Computed values

We ran BEEF-vdW on Hf3Ta4NbC8 (space group Cm) and found that its density of states within about 0.4 eV of the Fermi level is 0.286 states/eV per atom.